## nickel monosilicide (#62), randomly located silicon vacancy defects (V_Si), c = 3.1/100 per lattice site, or 6% relative to Si sites only
r²SCAN on PBEsol geometries results
remark: a cell changed shape, which a film might not allow
Fermi-level DOS per atom: 0.26 states/(eV atom)

## Al3Ni (#62), randomly distributed Ni_Al substitutional defects, c = 6.2/100 per lattice site, or 8% relative to Al sites only
DFT-PBEsol results
remark: the lattice partly rebuilt itself on relaxing; a cell changed shape, which a film might not allow
Fermi-level DOS per atom: 0.35 states/(eV atom)

## TiSi (Pnma), free-standing 0.75 nm thick (001) film, 12 atomic layers, both faces Si/Ti-terminated and cut 1.13 Å above the next Si/Ti layer
PBEsol on rescaled r²SCAN geometries results
Fermi-level DOS per atom: 0.821 states/(eV atom)

## ZrN (Fm-3m), free-standing 1.15 nm thick (100) film, 5 atomic layers
RPBE on rescaled r²SCAN geometries results
Fermi-level DOS per atom: 0.348 states/(eV atom)

## dinickel silicide (#62), freestanding 0.48-nm-diameter nanowire oriented along the [001] direction, modeled as a periodic Ni8Si4 cell of 12 atoms
RPBE on rescaled r²SCAN geometries results
remark: functionals differ widely on its moments; its moments gain little, and may vanish with more k-points
Fermi-level DOS per atom: 0.751 states/(eV atom)

## nickel monoaluminide (#221), isolated 0.72 nm thick (100) slab, ordered array of 6.1 hydrogen adatoms per nm² on the upper face of 5 atomic layers ending in aluminum on both sides
RPBE on rescaled r²SCAN geometries results
Fermi-level DOS normalized per conductor atom: 0.457 states/(eV atom)

## amorphous CoSi2, melt-quenched
r²SCAN on PBEsol geometries results
remark: not fully relaxed; a learned potential made the glass
g(EF): 0.32 states/(eV atom)
energy above the Fm-3m crystal: 0.333 eV/atom

## rhodium aluminide (#221), randomly located rhodium vacancy defects (V_Rh), c = 2.8/100 per lattice site, or 6% relative to Rh sites only
r²SCAN on PBEsol geometries results
Fermi-level DOS per atom: 0.21 states/(eV atom)

## zirconium disilicide (#63), O atoms dispersed at random in the lattice interstices, c = 2.9/100 per lattice site
DFT-PBEsol results
Fermi-level DOS per atom: 0.25 states/(eV atom)

## wolfram (#229), freestanding 0.62-nm-diameter nanowire oriented along the [100] direction, periodic cell containing 6 atoms
RPBE on rescaled r²SCAN geometries results
Fermi-level DOS per atom: 1.28 states/(eV atom)

## Ru (P63/mmc), free-standing 0.62 nm diameter [2-1-10] nanowire, 6 atoms per repeat
PBEsol on rescaled r²SCAN geometries results
remark: functionals differ widely on its moments
Fermi-level DOS per atom: 1.78 states/(eV atom)

## titanium disilicide (#63), anti-site disordering, long-range order parameter S = 0.50, with 1 fully ordered and 0 fully disordered
r²SCAN on PBEsol geometries results
remark: the lattice partly rebuilt itself on relaxing; a cell changed shape, which a film might not allow
Fermi-level DOS per atom: 0.46 states/(eV atom)
energy per atom relative to the perfect crystal: 0.323 eV atom⁻¹